DFT results

Calculations on missing O atom with 2 H atoms added, near the boundary of amorphous ZrO$_{2}$ on amorphous SiO$_{2}$ (1.2 Å into the a-ZrO$_{2}$ from interface 1) with HSE06 hybrid DFT (remark: one site in one model; not checked against measurements) yield a binding energy of 2 H atoms relative to separate interstitials 4.6 Å into amorphous ZrO$_{2}$ (positive if bound), Fermi level at the amorphous ZrO$_{2}$ conduction-band edge of -0.29 eV.